Formula & Space group & Method & Result \\
\hline
C₁₈H₁₂N₂NiS₂ & P2₁/c & r²SCAN+rVV10 & electrons per atom (filled shells, C 2p) 2.6; band centre from the valence band top (filled shells, C 2p) -6.13 eV; electrons per atom (filled shells, S 3p) 4.4; band centre from the valence band top (filled shells, S 3p) -3.18 eV \\
Fe₇Mn₂Y₃ & R3̄m & r2SCAN meta-GGA & mean Bader charge (Y) 1.49 e; mean Bader charge (Mn) -0.15 e; mean Bader charge (Fe) -0.60 e \\
NbEuBa₂O₆ & C2/c & r2SCAN meta-GGA & nearest neighbours (Nb–O) 2.00 Å; nearest neighbours (Eu–O) 2.29 Å; nearest neighbours (Ba–O) 2.73 Å \\
La3RuPt & Pnma & r2SCAN meta-GGA & states at the Fermi level 0.69 per eV per atom \\
CuRh₂Sr₃ & R3̄c & r2SCAN meta-GGA & mean Bader charge (Sr) 1.26 e; mean Bader charge (Rh) -1.48 e; mean Bader charge (Cu) -0.82 e \\
LaZn3Ga3 & P21/m & r2SCAN meta-GGA & electrons per atom (filled shells, Ga 4s) 1.3; band centre from the Fermi level (filled shells, Ga 4s) -6.54 eV; electrons per atom (filled shells, Ga 4p) 2.6; band centre from the Fermi level (filled shells, Ga 4p) -3.14 eV \\
Sc2Cu4As5 & I4/mmm & r2SCAN meta-GGA & states at the Fermi level per eV per atom of its element (Sc 3d) 0.30; states at the Fermi level per eV per atom of its element (Cu 3d) 0.19; states at the Fermi level per eV per atom of its element (As 4s) 0.022; states at the Fermi level per eV per atom of its element (As 4p) 0.39 \\
AgFeY₄ & C2/c & r2SCAN meta-GGA & density 5.41 g/cm³ \\
Ga₂SbSe₄ & P4/nnc & r²SCAN+rVV10 & formation energy -0.57 eV per atom \\
HfZr2Pt & P4/mmm & r2SCAN meta-GGA & plasma frequency 4.13 eV; rms Fermi velocity 3.81 ×10⁵ m/s; resistivity times mean free path 11.9 ×10⁻¹⁶ Ω m²; lowest plasma frequency 3.30 eV; highest plasma frequency 4.49 eV; resistivity times mean free path along best axis 10.2 ×10⁻¹⁶ Ω m² \\
Ti₈MgO₁₆ & P1 & r²SCAN+U & calculated least direct gap 0.63 eV \\
Ca2AgGaN & P21/m & r2SCAN meta-GGA & width of hyperbolic range 0.12 eV; mean interband ε2 from 800 to 2500 nm 21 \\
V₄MnS₈ & P6₃/mmc & r2SCAN meta-GGA & volume 17.1 Å³ per atom \\
In₂Au₄CuLa & R3̄m & r2SCAN meta-GGA & field gradient Vzz (La) 1.54 ×10²¹ V/m²; field gradient's asymmetry (La) 0.00; quadrupole coupling size (La) 7.68 MHz; highest NQR line (La) 1.65 MHz; field gradient Vzz (Cu) 1.54 ×10²¹ V/m²; field gradient's asymmetry (Cu) 0.00 \\
GdDyH2I4 & P-6m2 & r²SCAN+rVV10 & net moment without the 4f moments of Dy 0.00 μB per formula unit \\
Fe₉ZrY₂ & R3̄m & r2SCAN meta-GGA & nearest neighbours (Fe–Fe) 2.44 Å; nearest neighbours (Zr–Fe) 2.94 Å; nearest neighbours (Y–Fe) 2.96 Å \\
CdKGeAs₂ & P1̄ & r²SCAN+rVV10 shifted to the HSE06 gap & calculated onset above band gap 0.28 eV; onset of direct absorption at 10 per μm 2.08 eV; direct absorption at 589 nm 11 per μm; efficiency of an ideal solar cell 0.5 μm thick by direct absorption 23.9 % \\
LaCuZn & Pmma & r2SCAN meta-GGA & interband ε2 (3 eV) 7.9; interband ε2 (5 eV) 6.4 \\
ZnCu₂Mg & Fm3̄m & r2SCAN meta-GGA & interband ε2 (3 eV) 17; interband ε2 (5 eV) 4.4 \\
Rb2RuO4 & Pnma & HSE06 hybrid DFT & sizes of the largest moments within atomic spheres (Ru) 0.82 μB; sizes of the largest moments within atomic spheres (O) 0.18 μB \\
ErK₃Sb₂O₆ & P3̄m1 & r2SCAN meta-GGA & electrons per atom (filled shells, Sb 5p) 1.8; band centre from the valence band top (filled shells, Sb 5p) -3.09 eV; electrons per atom (filled shells, O 2p) 5.1; band centre from the valence band top (filled shells, O 2p) -2.08 eV \\
Bi₃Ba₆As & P2₁/c & r²SCAN+rVV10 & hole mass (at 3° from [10−1]) 2.9 m_e; hole mass (along b) 2.9 m_e; hole mass (at 23° from the normal to the bc plane) 4.1 m_e \\
cisplatin (diamminedichloroplatinum(II)) & - & r²SCAN+rVV10 & bulk over shear modulus 2.30; longitudinal sound speed 2.82 km/s; transverse sound speed 1.48 km/s; mean sound speed 1.65 km/s; Debye temperature 219 K; minimum lattice thermal conductivity 0.64 W/(m K) \\
Na2CuScF7 & Pnma & r²SCAN+U & largest spin moment within a sphere 0.81 μB; mean spin splitting in the top 1 eV of filled states 0.004 eV; mean spin splitting in the bottom 1 eV of empty states 0.001 eV; best other order less best altermagnet 0.0 meV per magnetic atom \\
SnIn₂Zn₂ & P4/mbm & r2SCAN meta-GGA & states at the Fermi level per eV per atom of its element (Zn 3d) 0.009; states at the Fermi level per eV per atom of its element (In 5s) 0.14; states at the Fermi level per eV per atom of its element (In 5p) 0.41; states at the Fermi level per eV per atom of its element (Sn 5s) 0.092; states at the Fermi level per eV per atom of its element (Sn 5p) 0.47 \\
In₃Ag₂CuMg₃ & P6̄2m & r2SCAN meta-GGA & elastic constant (C11) 125 GPa; elastic constant (C12) 46.8 GPa; elastic constant (C13) 50.5 GPa; elastic constant (C33) 75.1 GPa; elastic constant (C44) 25.0 GPa \\
Mg₄NF₅ & C2/m & r2SCAN meta-GGA & shear modulus 35.5 GPa; Young's modulus 91.3 GPa; Poisson ratio 0.28; density 3.05 g/cm³; hydrostatic bulk modulus 64.2 GPa; universal anisotropy index 5.6 \\
AuPtSr₂N & P4/mmm & r2SCAN meta-GGA & plasma frequency 4.29 eV; rms Fermi velocity 6.12 ×10⁵ m/s; resistivity times mean free path 17.2 ×10⁻¹⁶ Ω m²; lowest plasma frequency 3.47 eV; highest plasma frequency 5.58 eV; resistivity times mean free path along best axis 9.89 ×10⁻¹⁶ Ω m² \\
U₂CdRb₂Te₆ & C2/m & r²SCAN+rVV10 & electron mass (along b) 1.5 m_e; electron mass (along a) 1.7 m_e \\
Ir₅Fe & P4/mmm & r2SCAN meta-GGA & formation energy -0.04 eV per atom \\
barium bismuth oxyborate & P2₁/m & r2SCAN meta-GGA & energy above hull 79 meV/atom; cohesive energy 5.45 eV/atom; density 6.69 g/cm³; formation energy with spin-orbit coupling -2.261 eV/atom \\
WFe4Pd & F-43m & r2SCAN meta-GGA & bulk modulus 186 GPa \\